Computed values

Formula & Symmetry & System & Method & Remark & Result \\
\hline
zirconium orthosilicate (ZrSiO4) & I4_1/amd, no. 141 & +1.5% equibiaxial strain in (110) & LC-ωPBE & - & computed smallest valence-to-conduction band gap at the same k-point 12.57 eV \\
Ba2SSe & R-3m & - & LDA & - & computed smallest valence-to-conduction band gap at the same k-point 1.890 eV \\
TaNbMo8 & Cmmm & -1% biaxial strain in the (001) plane & HSE06 & - & electronic DOS in a window of about ±0.2 eV centered on the Fermi energy 0.353 states/eV per atom; E_strained − E_unstrained 4.473 meV/atom; average in-plane stress (σxx + σyy)/2 (tensile > 0) -4.519 GPa \\
Sc3VP4 & P3m1, no. 156 & - & HSE06 & - & computed energy gap 0.00 eV \\
CdZnSnSe4 & I-4, no. 82 & +1% equibiaxial strain in (001) & PBEsol & - & mean atomic volume 26.6 Å3/atom \\
LaTi2InC & P4/mmm, no. 123 & in the LaTi2AlC lattice & r2SCAN+SOC & - & maximum local spin moment 0.622 μB; largest orbital moment magnitude on any atom 0.013 μB \\
PbFe2S4 & I4/m, no. 87 & - & r2SCAN & without LO-TO splitting & maximum zone-center phonon frequency (no LO-TO splitting) 392 1/cm \\
ordered CaZr0.5Ti0.5N2 & P4mm, no. 99 & - & PBEsol & - & formation energy from the elements -1.47 eV atom⁻¹ \\